Computed values

Q: What does r2SCAN meta-GGA give for Co5Ni2In11 in C2?
A: The volume is 18 Å³ per atom.

Q: What does r2SCAN meta-GGA give for CaMgMnN2 in P3m1, trigonal?
A: The largest atomic moment is 3.64 μB, the magnetisation is 0.00 T and the lead of parallel spins over the best other order is -271 meV per magnetic atom.

Q: What does HSE06 hybrid DFT give for phoenicochroite (Pb2CrO5)?
A: The theoretical least direct gap is 2.86 eV.

Q: What does r2SCAN meta-GGA give for the (100) surface plane of Li2HgZnI4 in I-42m, tetragonal?
A: The surface energy is 0.0 J/m².

Q: What does r2SCAN+rVV10 give for the (013) surface of NaHgBi in Pnma (remark: perhaps lowered by a distortion)?
A: The surface energy is 0.4 J/m².

Task: estimate the r2SCAN meta-GGA result for MnGa2Si3 in P21/c, monoclinic.
Answer: net magnetic moment 0.0 μB per atom

Task: estimate the r2SCAN meta-GGA result for RbYO2 in R-3m, rhombohedral.
Answer: electronic permittivity by r2SCAN 3.44

Q: What does r2SCAN meta-GGA give for MnAl3N4 in Cm, monoclinic?
A: The volume is 10 Å³ per atom.

Q: What does r2SCAN meta-GGA give for FeNiSi in Pnma, orthorhombic (no spin)?
A: The density is 7.51 g/cm³, the cohesive energy is 4.85 eV/atom and the states at Fermi level is 0.815 per eV per atom.

Q: What does r2SCAN meta-GGA give for KGd2Cl4 in C2/m, monoclinic?
A: The volume is 27 Å³ per atom.

Q: What does r2SCAN meta-GGA give for In4WO5 in P-1, triclinic (remark: the magnetic order is undecided)?
A: The net magnetic moment is 0.0 μB per atom.

Q: What does r2SCAN meta-GGA give for Sr2CaSbN in P4/mmm, tetragonal?
A: The density is 4.45 g/cm³ and the energy above competing phases is 16 meV/atom.